DFT results

At the vdW-DF2 level, pyrite-type RhSe2 (#205) shows a Rh spin moment of 0.00 μ_B.
At the LAK level, CsCl-type RhY shows a Rh spin moment of 0.00 μ_B.
At the optB88-vdW level, Rh2Si (#62) shows a Rh spin moment of 0.00 μ_B.
At the HSEsol level, full-Heusler SnMnRh2 shows a Rh spin moment of 0.49 μ_B and a Mn spin moment of 4.18 μ_B.
At the r2SCAN level, SnFeRh2 (#139) shows a Rh spin moment of 0.43 μ_B and a Fe spin moment of 3.38 μ_B.
According to OFR2, CsCl-type RhHo (remark: 4f moments left out) has a Rh spin moment of 0.00 μ_B.
According to B3LYP, Heusler MnRh2Ge (#225) has a Rh spin moment of 0.51 μ_B and a Mn spin moment of 4.06 μ_B.
At the r2SCANh level, CsCl-type RhHf shows a Rh spin moment of 0.31 μ_B.